Simulation summary

Crystal, Case, Theory, Remark, Result
otherwise H-covered diamond(110) surface, "reaction C2H2(g) → C2H2* (addition to dangling bonds; one C atom bonds to the bare site) at a bare C atom, H adsorbed on a neighboring C atom, simulation cell of 1.07 nm²", transition-state theory on HSE06-D3(BJ)//r2SCAN+rVV10 with a ωB97M-V cluster correction, r2SCAN+rVV10 missed its lab check on barriers, log10(r/s⁻¹) per free site from the gas at 1 Torr and 700 °C 0.2; log10(r/s⁻¹) per free site from the gas at 1 Torr and 900 °C 0.7; log10(r/s⁻¹) per free site from the gas at 1 Torr and 1100 °C 1.1
(111) face of β-PbF2, "ligand transfer F* + SiCl2(CH3)2 → Cl* + SiFCl(CH3)2, which hands Cl to a top Pb atom (originally bonded to 7 F), cell area 1.35 nm²", transition-state theory on HSE06-D3(BJ)//r2SCAN+rVV10, r2SCAN+rVV10 missed its lab check on barriers; a barrierless path may exist; a lower path may exist, "log10(rate/s⁻¹) per free site, from the gas at 1 Torr and 150 °C 2.7; log10(rate/s⁻¹) per free site, from the gas at 1 Torr and 250 °C 2.2; log10(rate/s⁻¹) per free site, from the gas at 1 Torr and 350 °C 2.0; log10 of the rate constant for crossing the barrier from the initial state, in s⁻¹, at 150 °C 8.7; log10 of the rate constant for crossing the barrier from the initial state, in s⁻¹, at 250 °C 9.3; log10 of the rate constant for crossing the barrier from the initial state, in s⁻¹, at 350 °C 9.7"
"hydroxylated α-cristobalite SiO2(101) (4.9 OH/nm², single silanols)", "etch step (*NH)Si(CH3)3 + H2O(g) → *NH2 + Si(CH3)3(OH)(g) (H2O breaking the last Si-N back bond), in-plane cell area of 1.63 nm²", transition-state theory on rev-vdW-DF2//r2SCAN+rVV10, r2SCAN+rVV10 missed its lab check on barriers; a lower path may exist, log10(r/s⁻¹) for barrier crossing per vacant site from the gas at 1 Torr and 25 °C -9.6; log10(r/s⁻¹) for barrier crossing per vacant site from the gas at 1 Torr and 250 °C -5.2; log10(r/s⁻¹) for barrier crossing per vacant site from the gas at 1 Torr and 600 °C -2.8; log₁₀[k(25 °C)/s⁻¹] for reaction from the adsorbed complex -9.3; log₁₀[k(250 °C)/s⁻¹] for reaction from the adsorbed complex -0.6; log₁₀[k(600 °C)/s⁻¹] for reaction from the adsorbed complex 4.0
hydroxylated anatase TiO2(001) with 4.7 terminal OH/nm², "reaction OH* + H2S → SH* + H2O (surface group's replacement), surface supercell of 1.28 nm²", transition-state theory on ωB97M-V//r2SCAN+rVV10, not checked against measurements; the products lie above the transition state, "log10(rate/s⁻¹) per free site from the gas at 1 Torr, 100 °C -4.4; log10(rate/s⁻¹) per free site from the gas at 1 Torr, 200 °C -3.1; log10(rate/s⁻¹) per free site from the gas at 1 Torr, 300 °C -2.1; log10(rate/s⁻¹) per free site from the gas at 1 Torr, 400 °C -1.5; lg(k/s⁻¹), adsorbed state → TS, at 100 °C 1.3; lg(k/s⁻¹), adsorbed state → TS, at 200 °C 3.6"
(111)-oriented germanium in which every top surface atom carries one H atom, "etch step (*Ge)GeHCl2 + H2O(g) → *GeH + GeHCl2(OH)(g) (H2O breaking the last Ge-Ge back bond), in-plane cell area of 1.25 nm²", transition-state theory on HSE06-D3(BJ)//r2SCAN+rVV10 with a ωB97M-V cluster correction, r2SCAN+rVV10 missed its lab check on barriers, log10(r/s⁻¹) for barrier crossing per vacant site from the gas at 1 Torr and 25 °C -28.7; log10(r/s⁻¹) for barrier crossing per vacant site from the gas at 1 Torr and 250 °C -15.6; log10(r/s⁻¹) for barrier crossing per vacant site from the gas at 1 Torr and 600 °C -8.4; log₁₀[k(25 °C)/s⁻¹] for reaction from the adsorbed complex -23.2; log₁₀[k(250 °C)/s⁻¹] for reaction from the adsorbed complex -8.8
amorphous Ta2O5 with 4.7 OH groups per square nanometer, "reaction O-Zr(NMe2)3* + H2O → O-Zr(NMe2)2(OH)* + HNMe2 (co-reactant's ligand exchange; following O-H* + Zr(NMe2)4 → O-Zr(NMe2)3* + HNMe2; the grafted Zr is bonded to two O and one OH of the surface), surface supercell of 1.27 nm²", transition-state theory on RPBE//r2SCAN+rVV10, r2SCAN+rVV10 missed its lab check on barriers; a higher saddle may lie on the way; one patch of a glass that a learned potential made; the reference surface relaxed to a lower form; the starting fragment isn't quite the equation's, "log10(rate/s⁻¹) per free site from the gas at 1 Torr, 100 °C -5.0; log10(rate/s⁻¹) per free site from the gas at 1 Torr, 200 °C -3.4; log10(rate/s⁻¹) per free site from the gas at 1 Torr, 300 °C -2.4; log10(rate/s⁻¹) per free site from the gas at 1 Torr, 400 °C -1.7; lg(k/s⁻¹), adsorbed state → TS, at 100 °C -0.3; lg(k/s⁻¹), adsorbed state → TS, at 200 °C 2.4"
"Si(110), with one H on each top Si atom", "etch step (*Si)(*SiH)2Si• + SF6(g) → (*Si)(*SiH)2SiF + SF5(g) (the dangling bond taking F from SF6), 1.25 nm² cell", transition-state theory on r2SCAN+rVV10, this method missed its lab check on barriers; semilocal DFT tends to lower or remove radicals' barriers, log10(r/s⁻¹) for barrier crossing per vacant site from the gas at 1 Torr and 25 °C 1.2; log10(r/s⁻¹) for barrier crossing per vacant site from the gas at 1 Torr and 250 °C 2.3; log10(r/s⁻¹) for barrier crossing per vacant site from the gas at 1 Torr and 600 °C 3.1; log₁₀[k(25 °C)/s⁻¹] for reaction from the adsorbed complex 9.1; log₁₀[k(250 °C)/s⁻¹] for reaction from the adsorbed complex 11.0
amorphous Si3N4 terminated with 4.3 F atoms and 4.3 NH groups per nm², "etch step (*N)3SiF + CH3F(g) → (*N)2SiF2 + *N(CH3) (CH3F breaking the Si-N back bond), Si site with initial bond lengths Si-F 1.58 Å and Si-N 1.73, 1.77, 1.80 Å, breaking the 1.80 Å bond, 1.16 nm² cell", transition-state theory on RPBE//r2SCAN+rVV10, "r2SCAN+rVV10 missed its lab check on barriers; a lower path may exist; a structure isn't fully relaxed; its edge-sharing tetrahedra may be unusually reactive; one patch of a glass that a learned potential made; one site of one small amorphous model; the surface is metastable, as it has a lower form; this method's largest rise lies between other states", log10(r/s⁻¹) for barrier crossing per vacant site from the gas at 1 Torr and 25 °C -38.1; log10(r/s⁻¹) for barrier crossing per vacant site from the gas at 1 Torr and 250 °C -20.5; log10(r/s⁻¹) for barrier crossing per vacant site from the gas at 1 Torr and 600 °C -10.9
(-111) face of β-ZrF4, "ligand transfer F* + Zn(CH3)2 → CH3* + ZnF(CH3), which hands CH3 to a top Zr atom (originally bonded to 6 F), cell area 1.80 nm²", transition-state theory on RPBE//r2SCAN+rVV10, r2SCAN+rVV10 missed its lab check on barriers; the products lie above the transition state, "log10(rate/s⁻¹) per free site, from the gas at 1 Torr and 150 °C -13.9; log10(rate/s⁻¹) per free site, from the gas at 1 Torr and 250 °C -11.0; log10(rate/s⁻¹) per free site, from the gas at 1 Torr and 350 °C -9.0"
"InN(0001)-2×2, N adatom structure, H-covered", "reaction Zn(C2H5)2(g) + H* → ZnC2H5* + C2H6(g) (exchange with a surface group; the molecule's C atom bonds to the surface group's H atom, and the rest of the molecule stays on the surface) at a surface N adatom, surface supercell of 1.30 nm²", transition-state theory on RPBE//r2SCAN+rVV10, not checked against measurements; a barrierless path may exist; a higher saddle may lie on the way, "log10(rate/s⁻¹) per free site from the gas at 1 Torr, 400 °C -10.4; log10(rate/s⁻¹) per free site from the gas at 1 Torr, 550 °C -8.4; log10(rate/s⁻¹) per free site from the gas at 1 Torr, 700 °C -7.0; common logarithm of the rate constant in s⁻¹ for going from an intermediate over the barrier at 400 °C 2.2; common logarithm of the rate constant in s⁻¹ for going from an intermediate over the barrier at 550 °C 4.2; common logarithm of the rate constant in s⁻¹ for going from an intermediate over the barrier at 700 °C 5.6"
"MgO (100) surface, no adsorbates", "ligand transfer O* + CH3COCl → O-CO(CH3)* + Cl*, which hands Cl to a top Mg atom (originally bonded to 5 O), cell area 1.41 nm²", transition-state theory on HSE06-D3(BJ)//r2SCAN+rVV10, not checked against measurements, "log10(rate/s⁻¹) per free site, from the gas at 1 Torr and 150 °C 4.7; log10(rate/s⁻¹) per free site, from the gas at 1 Torr and 250 °C 3.9; log10(rate/s⁻¹) per free site, from the gas at 1 Torr and 350 °C 3.4; log10 of the rate coefficient in s⁻¹ for crossing the activation barrier from the adsorbed state, 150 °C 9.5; log10 of the rate coefficient in s⁻¹ for crossing the activation barrier from the adsorbed state, 250 °C 10.0; log10 of the rate coefficient in s⁻¹ for crossing the activation barrier from the adsorbed state, 350 °C 10.3"
(110) surface of ZnF2, "ligand transfer F* + SiCl3(CH3) → Cl* + SiFCl2(CH3), which hands Cl to a top Zn atom (originally bonded to 5 F), cell area 1.65 nm²", transition-state theory on rev-vdW-DF2//r2SCAN+rVV10, r2SCAN+rVV10 missed its lab check on barriers, "log10(rate/s⁻¹) per free site, from the gas at 1 Torr and 150 °C 0.3; log10(rate/s⁻¹) per free site, from the gas at 1 Torr and 250 °C 0.3; log10(rate/s⁻¹) per free site, from the gas at 1 Torr and 350 °C 0.3; log10 of the rate coefficient in s⁻¹ for crossing the activation barrier from the adsorbed state, 150 °C 3.2; log10 of the rate coefficient in s⁻¹ for crossing the activation barrier from the adsorbed state, 250 °C 4.8; log10 of the rate coefficient in s⁻¹ for crossing the activation barrier from the adsorbed state, 350 °C 5.9"